## methyl-terminated amorphous SiO$_{2}$ with residual OH (2.8 Si-CH$_{3}$ and 1.4 OH per nm²), a model of SiOCH, reaction OH* + Hhfac → hfac* + H2O (Hhfac = hexafluoroacetylacetone (enol)), 1.45 nm² supercell
rev-vdW-DF2//r²SCAN+rVV10 results
remark: not checked against measurements; one patch of a glass that a learned potential made; the slab may have a lower form
reaction energy before product desorption, relative to the separated reactants: 0.11 eV
reaction energy from the separated reactants to the separated products: 0.28 eV
E$_{des}$ of the gaseous product: 0.17 eV

## TiN (100), bare, reaction Ru(EtCp)2 → C14H17Ru* + H* (by C-H scission, on the surface's metal atoms; Ru(EtCp)2 = bis(ethylcyclopentadienyl)ruthenium) at a full inhibitor layer of trimethoxy(propyl)silane (bound by Si(nPr)(OMe)3 → SiC5H13O2* + CH3O*; 1.7 per nm²), less one molecule per cell,, 1.78 nm² supercell
rev-vdW-DF2//r²SCAN+rVV10 results
remark: not checked against measurements; its electronic state is in doubt; other bonds change too
reaction energy before product desorption, relative to the separated reactants: 0.35 eV

## dissociation of adsorbed CHOH into adsorbed HCO and H on Ru(0001)
r²SCAN+rVV10//rev-vdW-DF2 results
remark: not checked against measurements
ΔE$_{r}$ (each adsorbed species calculated separately): -0.69 eV

## the reaction NO* → N* + O* on Ir(111) precovered with 9.7 O per nm², 1.03 nm² cell
r²SCAN+rVV10//rev-vdW-DF2 results
remark: not checked against measurements; the layer rearranges into a higher form than its reference, and a lower one may exist; the search may have missed a lower arrangement of the layer
ΔE$_{r}$ (each adsorbed species calculated separately): 0.70 eV